Computed values

CH$_{3}$-terminated amorphous SiO$_{2}$ (4.1 Si-CH$_{3}$ nm⁻²), surface Si atom (bonded to 3 O, and to O of the adsorbate; 1.5 Å below the adsorbate-free surface's top heavy atom) beside reacted acetone (turned into C4H9O (with CH3 from the slab, on Si)), coverage 0.69 per nm²
functional: HSE06 ΔSCF on r²SCAN+rVV10 geometries
remark: its lab check passed, but had no case like this; one small patch, and a learned potential made the glass; other products may be lower
Si 2p3/2 binding energy (referenced to the vacuum level of the adsorbate-free surface, calibrated to one measured line): 107.83 eV
Si 2p3/2 binding energy shift relative to the substrate peak: -0.27 eV

bare Si(100), with buckled dimers (p(2×2)), surface Si atom (bonded to 3 Si, and to Si of the adsorbate; 0.3 Å below the adsorbate-free surface's top heavy atom) beside reacted SiMeCl3 (split into CH3Cl2Si (on Si) and Cl (on Si)), coverage 0.85 per nm²
functional: HSE06 ΔSCF on r²SCAN+rVV10 geometries
remark: its lab check passed, but had no case like this; other products may be lower
Si 2p3/2 binding energy (referenced to the vacuum level of the adsorbate-free surface, calibrated to one measured line): 104.49 eV
Si 2p3/2 binding energy shift relative to the substrate peak: 0.20 eV